First-principles data

Formula & Symmetry & System & Theory & Remark & Result \\
\hline
m-HfO$_{2}$ & - & $\mathrm{Ta_{i}}$, net spin 0 μB at charge +3 and 1 μB at charge +2 & DFT (r2SCAN) & the spin is unsure; a lower electronic state was found; such values missed their lab check & full width at half maximum of the emission band at 0 K for electron capture at charge +3 0.46 eV \\
InGaZnO$_{4}$ & #10 & $\mathrm{S_{O}}$, with its cations ordered, on the O site with 1 Ga + 3 In neighbours at a mean 2.15 Å, net spin 1 μB at charge +5 and 0 μB at charge +4, in a metastable form at charge +4 & HISS & it has rearranged away from the named sites; one charge is never the lowest (negative U); an unsure charge correction; such values missed their lab check & full width at half maximum of the emission band at 0 K for electron capture at charge +5 0.69 eV \\